## Ru₃Ta₃Ge₂Si (space group P6̄)
LDA (VWN) results
DOS at the Fermi level: 0.715 states/eV per atom

## TaRbO₃ (space group R3m)
GGA-PBEsol results
calculated lowest direct band-gap energy E_dir: 3.149 eV

## NiAs-type BiPt, at 4.5 GPa
GGA-PBEsol results
volume change: -3.337 %

## TiNb₂ZrSi₄ (space group Pmm2), at 2.5 GPa
GGA-PBE results
DOS near EF (about ±0.2 eV): 0.548 states/eV per atom